{"formula": "antiperovskite tetramanganese nitride", "xc": "r2SCAN", "formation energy [eV atom⁻¹]": -0.31, "measured": "formation enthalpy = -128.53 kJ/mol (298 K)"}
{"formula": "C8H16Br2CuN8O2", "sg": "P21/c", "xc": "r²SCAN+rVV10", "formation energy [eV atom⁻¹]": -0.12}
{"formula": "Y-Cu-Ga compound Y2Cu2Ga", "sg": "Immm", "xc": "r2SCAN", "formation energy [eV atom⁻¹]": -0.41}
{"formula": "Sc-Ru-Sn compound ScRuSn4", "sg": "I4/mcm", "xc": "r2SCAN", "formation energy [eV atom⁻¹]": -0.30}
{"formula": "Cs2TiBr2F4", "sg": "I4/mmm", "xc": "r²SCAN+rVV10", "formation energy [eV atom⁻¹]": -2.96}
{"formula": "potassium plutonium tin sulfide K2PuSnS4", "sg": "P2/m", "xc": "r²SCAN+rVV10", "formation energy [eV atom⁻¹]": -1.43}
{"formula": "KHgAsSe3", "sg": "P21/m", "xc": "r²SCAN+rVV10", "formation energy [eV atom⁻¹]": -0.51}
{"formula": "CaMgAsCl", "sg": "R-3m", "xc": "r²SCAN+rVV10", "formation energy [eV atom⁻¹]": -1.74}
{"formula": "scandium molybdenum silicide Sc2Mo3Si4", "sg": "P21/c", "xc": "r2SCAN", "formation energy [eV atom⁻¹]": -0.73}
{"formula": "Zr-Mo-Al compound Zr2MoAl", "sg": "P4/mmm", "xc": "r2SCAN", "formation energy [eV atom⁻¹]": -0.30}
{"formula": "lithium europium nickel fluoride LiEuNiF6", "sg": "P-31c", "xc": "r²SCAN+U", "formation energy [eV atom⁻¹]": -3.22}
{"formula": "Ba-Pd-Cu compound Ba2Pd2Cu", "sg": "C2/c", "xc": "r2SCAN", "formation energy [eV atom⁻¹]": -0.42}
{"formula": "Na3Cr2P3S12", "sg": "P21/c", "xc": "r2SCAN", "formation energy [eV atom⁻¹]": -0.82}
{"formula": "strontium palladium telluride SrPd4Te2", "sg": "P42/mnm", "xc": "r2SCAN", "formation energy [eV atom⁻¹]": -0.70}
{"formula": "potassium copper oxide K4Cu3O6", "sg": "C2/m", "xc": "r2SCAN", "formation energy [eV atom⁻¹]": -1.21}
{"formula": "rubidium copper gold chloride RbCuAuCl6", "sg": "P1", "xc": "r²SCAN+rVV10", "formation energy [eV atom⁻¹]": -0.97}
{"formula": "La-Ag-Al compound La3AgAl2", "sg": "P4/mmm", "xc": "r2SCAN", "formation energy [eV atom⁻¹]": -0.34}
{"formula": "AgSn5", "sg": "Cmmm", "xc": "r2SCAN", "formation energy [eV atom⁻¹]": 0.23}
{"formula": "Y-Cu-Au compound Y5Cu2Au", "sg": "I4/mcm", "xc": "r2SCAN", "formation energy [eV atom⁻¹]": -0.34}
{"formula": "Cm3PS2", "sg": "Immm", "xc": "r2SCAN", "formation energy [eV atom⁻¹]": -2.04}
{"formula": "C6H16In2N2Se5", "sg": "C2/c", "xc": "r²SCAN+rVV10", "formation energy [eV atom⁻¹]": -0.30}
{"formula": "Mn-Fe-Pd-Ga compound MnFePd4Ga2", "sg": "P4/mmm", "xc": "r2SCAN", "formation energy [eV atom⁻¹]": -0.48}
{"formula": "C12H10N10Zn", "sg": "P-1", "xc": "r²SCAN+rVV10", "formation energy [eV atom⁻¹]": 0.08}
{"formula": "BaErCuTe2Se", "sg": "Cmcm", "xc": "r²SCAN+rVV10", "formation energy [eV atom⁻¹]": -1.60}
{"formula": "TlZnI3", "sg": "P1", "xc": "r²SCAN+rVV10", "formation energy [eV atom⁻¹]": -0.67}
{"formula": "Sc-Pd-Ag-Ga compound ScPd2AgGa2", "sg": "P-3m1", "xc": "r2SCAN", "formation energy [eV atom⁻¹]": -0.61}
{"formula": "Sc4Si2C", "sg": "C2/m", "xc": "r2SCAN", "formation energy [eV atom⁻¹]": -0.71}
{"formula": "calcium palladium telluride CaPdTe", "sg": "P63mc", "xc": "r2SCAN", "formation energy [eV atom⁻¹]": -1.21}
{"formula": "cobalt(II) telluride", "sg": "P4/nmm", "xc": "r²SCAN+rVV10", "formation energy [eV atom⁻¹]": 0.01, "measured": "CoTe (NiAs type, P63/mmc): formation enthalpy = -37.6 kJ/mol, or -0.195 eV/atom (298 K)"}
{"formula": "barium iron zirconium oxide Ba3Fe2ZrO9", "sg": "P-3m1", "xc": "r²SCAN+U", "formation energy [eV atom⁻¹]": -2.66}
{"formula": "thallium molybdenum oxide Tl2Mo2O7", "sg": "P-1", "xc": "r2SCAN", "formation energy [eV atom⁻¹]": -1.84}
{"formula": "Ba-Sr-Au-Bi compound BaSrAu2Bi2", "sg": "P-3m1", "xc": "r²SCAN+rVV10", "formation energy [eV atom⁻¹]": -0.88}